[r2SCAN ΔSCF on r2SCAN+rVV10 geometries] bare W(110) slab, C atom (bonded to 3 H and C) of intact adsorbed BuSH, coverage 0.88 per nm² (remark: not checked against measurements; at best metastable, as a reacted form is lower): initial-state part of the C 1s shift (relative to C bonded to 3 H and C in gaseous BuSH, after adding the adsorbate-free surface's work function) = 0.77 eV
[r2SCAN ΔSCF on r2SCAN+rVV10 geometries] clean TiN(100) surface, C atom (bonded to 3 H and Zn; one of 2 alike) of intact adsorbed ZnMe2, coverage 0.86 per nm² (remark: not checked against measurements): initial-state part of the C 1s shift (relative to C bonded to 3 H and Zn in gaseous ZnMe2, after adding the adsorbate-free surface's work function) = -0.11 eV
[r2SCAN ΔSCF on r2SCAN+rVV10 geometries] bare Cu(111) slab, C atom (bonded to 3 H and N; one of 2 alike) of intact adsorbed Me2NNH2, coverage 1.14 per nm² (remark: not checked against measurements): initial-state part of the C 1s shift (relative to C bonded to 3 H and N in gaseous Me2NNH2, a mean over 2 such atoms, after adding the adsorbate-free surface's work function) = 2.09 eV
[r2SCAN ΔSCF on r2SCAN+rVV10 geometries] bare Rh(111), C atom (in C8H24N4Ta; bonded to 3 H and N; one of 8 alike) of reacted Ta(NMe2)5 (split into C8H24N4Ta (on Rh) and C2H6N (on Rh)), coverage 1.01 per nm² (remark: not checked against measurements; other products may be lower): initial-state part of the C 1s shift (relative to C bonded to 3 H and N in gaseous Ta(NMe2)5, after adding the adsorbate-free surface's work function) = 2.00 eV
[r2SCAN ΔSCF on r2SCAN+rVV10 geometries] hydroxylated (-111) face of monoclinic-phase ZrO2 bearing 4.5 bridging OH groups per square nanometer, C atom (bonded to 4 C) of intact adsorbed dicobalt hexacarbonyl tert-butylacetylene, coverage 0.75 per nm² (remark: not checked against measurements; at best metastable, as a reacted form is lower): initial-state part of the C 1s shift (relative to C bonded to 4 C in gaseous CCTBA) = 0.12 eV
[r2SCAN ΔSCF on r2SCAN+rVV10 geometries] a-SiO2 (4.1 Si-CH3/nm²), C atom (in a molecule with no bond to the surface; bonded to 3 H and N; one of 6 alike) of intact adsorbed ZrCp(NMe2)3, coverage 0.69 per nm² (remark: not checked against measurements; one small patch, and a learned potential made the glass): initial-state part of the C 1s shift (relative to C bonded to 3 H and N in gaseous ZrCp(NMe2)3) = -0.12 eV
[r2SCAN ΔSCF] β-gallia (space group C2/m), C_O–Ti_Ga center, charge -1, on the O site with 4 Ga at 1.87 to 2.07 Å and the Ga site with 6 O at 1.94 to 2.07 Å, atom: C with 3 Ga at 1.88 to 2.00 Å and 1 Ti at 1.93 Å, part of the defect (remark: such values missed their lab check): initial-state term of ΔE_B(C 1s) (reference: interstitial C, defect charge +4) = -10.18 eV
[r2SCAN ΔSCF on r2SCAN+rVV10 geometries] bare hexagonal La2O3(0001), C atom (in C4F3; bonded to 2 C and F) of reacted hexafluorobutadiene (split into 3 × F (on La) and C4F3 (on La and O)), coverage 0.83 per nm² (remark: not checked against measurements; other products may be lower): initial-state part of the C 1s shift (relative to C bonded to 2 C and F in gaseous C4F6) = -0.36 eV